Computed values

* δ-Al3Ni2, (0001) facet, film thickness 14.8 Å: PET-OMat-S (machine-learned potential) surface energy 1.67 J/m^2